Within r2SCAN+rVV10, non-crystalline Si0.37Al0.35La0.28O1.685 (remark: a learned potential made the glass) is found to have a dielectric constant (electronic part) of 2.99 and a total static dielectric constant of 10.8. Within r2SCAN+rVV10, non-crystalline Bi0.21Si0.1Te0.69O1.895 (remark: a learned potential made the glass; this method failed its lab check; its conductivities tend to be low) is found to have a κ_AF(600 K) of 0.536 W/m·K. amorphous Ti65P18Al17 was studied in r2SCAN meta-GGA (remark: a learned potential made the glass; not converged), where its thermopower S at room temperature equals -0.1 uV/K. Within r2SCAN+rVV10, non-crystalline Se60Si25Te15 (remark: a learned potential made the glass; this method failed its lab check; its conductivities tend to be low) is found to have a diffuson thermal conductivity (Allen-Feldman) at room temperature of 0.135 W/m·K and a thermal diffusivity at room temperature of 0.115 mm²/s. Within r2SCAN with HSE06's shift, amorphous Al54Si26Hf20 oxynitride with 28% N (remark: a learned potential made the glass) is found to have a computed Tauc optical gap of 4.743 eV and a refractive index at 633 nm of 1.866. amorphous Ga65Al29Sn6 oxide was studied in r2SCAN meta-GGA (remark: a learned potential made the glass), where its static relative permittivity ε_r equals 12.065. Within r2SCAN+rVV10, non-crystalline Si0.87Al0.13OxNy (N/(N+O) = 0.22) (remark: a learned potential made the glass) is found to have a density of 2.52 g cm⁻³. non-crystalline As8S83Se9 was studied in r2SCAN with HSE06's shift (remark: a learned potential made the glass; this method failed a lab check: Tauc gap, between like materials), where its computed Tauc optical gap equals 2.197 eV. non-crystalline Sn0.56In0.39Si0.05O1.805 was studied in r2SCAN+rVV10 (remark: a learned potential made the glass; this method failed its lab check; its conductivities tend to be low), where its κ_AF(100 K) equals 0.423 W/m·K, its κ_AF(150 K) equals 0.558 W/m·K, its κ_AF(200 K) equals 0.651 W/m·K, its κ_AF(250 K) equals 0.716 W/m·K, its κ_AF(400 K) equals 0.818 W/m·K and its κ_AF(500 K) equals 0.849 W/m·K. non-crystalline Si0.5Al0.32Hf0.18OxNy (N/(N+O) = 0.5) was studied in r2SCAN+rVV10 (remark: a learned potential made the glass), where its phonon heat capacity C_v(100 K) in the harmonic approximation equals 0.158 J g⁻¹ K⁻¹, its phonon heat capacity C_v(150 K) in the harmonic approximation equals 0.263 J g⁻¹ K⁻¹, its phonon heat capacity C_v(200 K) in the harmonic approximation equals 0.356 J g⁻¹ K⁻¹, its phonon heat capacity C_v(250 K) in the harmonic approximation equals 0.435 J g⁻¹ K⁻¹, its phonon heat capacity C_v(300 K) in the harmonic approximation equals 0.499 J g⁻¹ K⁻¹ and its phonon heat capacity C_v(400 K) in the harmonic approximation equals 0.592 J g⁻¹ K⁻¹. Within r2SCAN+rVV10, non-crystalline Ge37Sb5Se58 (remark: a learned potential made the glass; this method failed its lab check; its conductivities tend to be low) is found to have a diffuson thermal conductivity (Allen-Feldman) at room temperature of 0.168 W/m·K and a thermal diffusivity at room temperature of 0.121 mm²/s. Within r2SCAN+rVV10, non-crystalline Si0.63Y0.25Al0.12OxNy (N/(N+O) = 0.23) (remark: a learned potential made the glass) is found to have a density of 3.46 g cm⁻³. non-crystalline H-N-B-Si (30 at.% N, 20 at.% B and 10 at.% Si, balance H, mass density 1.727 g cm⁻³) was studied in r2SCAN+rVV10 (remark: a learned potential made the glass), where its phonon heat capacity C_v(500 K) in the harmonic approximation equals 1.56 J g⁻¹ K⁻¹ and its phonon heat capacity C_v(600 K) in the harmonic approximation equals 1.74 J g⁻¹ K⁻¹. amorphous As39Si8Se35S18 was studied in r2SCAN+D3 (remark: a learned potential made the glass), where its formation energy equals -0.143 eV per atom. Within r2SCAN+rVV10, non-crystalline Si0.63Mg0.24B0.13O1.695 (remark: a learned potential made the glass) is found to have a ⟨Z*⟩ of B of 2.19 e, a ⟨Z*⟩ of Mg of 1.98 e, a ⟨Z*⟩ of O of -1.62 e and a ⟨Z*⟩ of Si of 3.15 e. non-crystalline Sn0.58In0.31Ge0.11O1.845 was studied in r2SCAN+rVV10 (remark: a learned potential made the glass), where its ⟨Z*⟩ of Ge equals 3.65 e, its ⟨Z*⟩ of In equals 3.39 e, its ⟨Z*⟩ of O equals -2.06 e and its ⟨Z*⟩ of Sn equals 4.04 e.